[r2SCAN+rVV10] clean Si(001)-2×1, with its top two layers of Ge, neutral Te atom on Si's site, 2.36 nm² cell (remark: includes a rearrangement of the surface; the dopant has lost some of that site's bonds): mean tellurium–host bond length in the fourth atomic layer under a dimer row = 2.59 Å
[r2SCAN+rVV10] H-terminated Si(111), neutral Te atom on Si's site, 1.15 nm² slab cell (remark: includes a rearrangement of the surface): mean Te–host bond length with Te one atomic layer below the topmost layer = 2.63 Å, mean Te–host bond length with Te two atomic layers below the topmost layer = 2.61 Å
[r2SCAN+rVV10] (111)B-oriented GaAs with a clean 2×2 surface, neutral Te atom on As's site, 1.66 nm² slab cell: mean length of the Te atom's bonds to the host (in an adatom's place) = 2.78 Å, average Te bond length to host neighbours at a threefold surface-layer site = 2.65 Å, mean Te–host bond length with Te two atomic layers below the topmost layer = 2.70 Å, mean host–Te bond length, layer 5 = 2.70 Å